First-principles data

| compound | symmetry | case | method | remark | result |
|---|---|---|---|---|---|
| Ge | - | Bi_Ge-C_Ge complex, in its lowest form at each charge | HSE06 | - | change in defect formation energy at -1.5% volumetric strain under hydrostatic deformation, charge state 0 -53 meV; change in defect formation energy at +1.5% volumetric strain under hydrostatic deformation, charge state 0 49 meV; change in defect formation energy at -2% biaxial strain in the (001) plane, most favorable orientation, charge state 0 -113 meV; change in defect formation energy at +2% biaxial strain in the (001) plane, most favorable orientation, charge state 0 66 meV; change in defect formation energy at -1% strain under uniaxial stress along [110] for charge state 0, most favorable orientation -61 meV; change in defect formation energy at +1% strain under uniaxial stress along [110] for charge state 0, most favorable orientation -19 meV |
| o-HfO2 | Pca21, no. 29 | Al_Hf-Ti_Hf complex, in its lowest form at each charge | HSE06 | the pair may not be bound; the supercell may bias an open shell's anisotropy; not checked against measurements | ΔE_form at ε_vol = -1.5% (hydrostatic), q = -3, EF at VBM 66 meV; ΔE_form at ε_vol = +1.5% (hydrostatic), q = -3, EF at VBM -73 meV; ΔE_form (-2% biaxial strain, (001) plane, q = -3, EF at VBM) -12 meV; ΔE_form (+2% biaxial strain, (001) plane, q = -3, EF at VBM) -189 meV; ΔE^f (q = -3, EF = Ev, σ ∥ [100], ε = -1%) -8 meV; ΔE^f (q = -3, EF = Ev, σ ∥ [100], ε = +1%) -11 meV |
| GaN | - | Cd_Ga-S_N complex, in its lowest form at each charge | HSE06 | not checked against measurements | change in defect formation energy at -1.5% volumetric strain under hydrostatic deformation, charge state 0 376 meV; change in defect formation energy at +1.5% volumetric strain under hydrostatic deformation, charge state 0 -366 meV; change in defect formation energy at -2% biaxial strain in the (001) plane for charge state 0 725 meV; change in defect formation energy at +2% biaxial strain in the (001) plane for charge state 0 -721 meV; change in defect formation energy at -1% strain under uniaxial stress along [100] for charge state 0, most favorable orientation 110 meV; change in defect formation energy at +1% strain under uniaxial stress along [100] for charge state 0, most favorable orientation -147 meV |
| 4H-SiC | - | Mg_Si-Va_C complex, in its lowest form at each charge | HSE06 | not checked against measurements | ΔE_form at ε_vol = -1.5% (hydrostatic), q = -1, EF at VBM 89 meV; ΔE_form at ε_vol = +1.5% (hydrostatic), q = -1, EF at VBM -100 meV; ΔE_form (-2% biaxial strain, (001) plane, q = -1, EF at VBM) -113 meV; ΔE_form (+2% biaxial strain, (001) plane, q = -1, EF at VBM) -208 meV; formation enthalpy change of the defect in charge state -1 with uniaxial loading along [100] to -1% strain, preferred orientation, Fermi energy at the valence-band edge -103 meV; formation enthalpy change of the defect in charge state -1 with uniaxial loading along [100] to +1% strain, preferred orientation, Fermi energy at the valence-band edge -68 meV |